Calculated properties

monoclinic HfO2 (P21/c), F on O's site next to interstitial N, charge +1, spin 1/2, on the O site with 3 Hf at a mean 2.08 Å, about C1 symmetry
functional: PBEsol on HSE06 geometries
remark: this charge is never the stable one
total spin population on the F atoms: 0.00 electrons
total spin population on the Hf atoms: 0.00 electrons
total spin population on the N atoms: 0.65 electrons
total spin population on the O atoms: 0.34 electrons

zinc monoxide, fluorine on the oxygen site adjacent to nitrogen on the oxygen site ($\mathrm{F_{O}}$–$\mathrm{N_{O}}$), charge state +1, total spin 1/2, point group approx. Cs
functional: PBEsol on HSE06 geometries
total spin population on the F atoms: 0.00 electrons
total spin population on the N atoms: 0.45 electrons
total spin population on the O atoms: 0.35 electrons
total spin population on the Zn atoms: 0.21 electrons

zinc blende Si$_{0.5}$Ge$_{0.5}$, fluorine interstitial defect ($\mathrm{F_{i}}$), ordered alloy, charge state 0, S = 1/2, approximately Cs symmetry
functional: DD-PBE0 on HSE06 geometries
remark: this charge is never the stable one
total spin population on the F atoms: 0.03 electrons
total spin population on the Ge atoms: 0.56 electrons
total spin population on the Si atoms: 0.41 electrons

sinoite (disilicon dinitride oxide), fluorine on the oxygen site adjacent to a silicon vacancy defect ($\mathrm{F_{O}}$–$\mathrm{Vac_{Si}}$), -1 charge state, S = 1, near-C1 symmetry
functional: DFT-HSE06
total spin population on the F atoms: 0.00 electrons
total spin population on the N atoms: 1.92 electrons
total spin population on the O atoms: 0.02 electrons
total spin population on the Si atoms: 0.06 electrons

alpha-quartz SiO2 (P3221), F on O's site next to interstitial F, charge -1, spin 1/2, about C1 symmetry
functional: DD-PBE0 on HSE06 geometries
remark: this charge is never the stable one
total spin population on the F atoms: 0.16 electrons
total spin population on the O atoms: 0.21 electrons
total spin population on the Si atoms: 0.63 electrons

beta-gallium sesquioxide (C2/m), fluorine on the oxygen site adjacent to a gallium vacancy defect ($\mathrm{F_{O}}$–$\mathrm{Vac_{Ga}}$), charge state -1, S = 1/2, at the Ga site coordinated by 4 O (average distance 1.84 Å) and the O site coordinated by 3 Ga (average distance 1.91 Å), approximately Cs symmetry
functional: DD-PBE0 on HSE06 geometries
total spin population on the F atoms: 0.00 electrons
total spin population on the Ga atoms: -0.02 electrons
total spin population on the O atoms: 1.02 electrons

monoclinic zirconium(IV) oxide, fluorine on the oxygen site adjacent to a hydrogen interstitial defect ($\mathrm{F_{O}}$–$\mathrm{H_{i}}$), net charge +1, electron spin 1/2, host O site with 3 bonds to Zr averaging 2.09 Å, symmetry close to C1
functional: PBEsol on HSE06 geometries
remark: this charge is never the stable one
total spin population on the F atoms: 0.01 electrons
total spin population on the H atoms: 0.01 electrons
total spin population on the O atoms: 0.32 electrons
total spin population on the Zr atoms: 0.66 electrons

gallium mononitride, fluorine on the nitrogen site adjacent to a gallium vacancy defect ($\mathrm{F_{N}}$–$\mathrm{Vac_{Ga}}$), charge q = +1, electron spin 1, symmetry ≈ Cs
functional: PBEsol on HSE06 geometries
remark: the ground state is unsure
total spin population on the F atoms: 0.00 electrons
total spin population on the Ga atoms: 0.01 electrons
total spin population on the N atoms: 1.99 electrons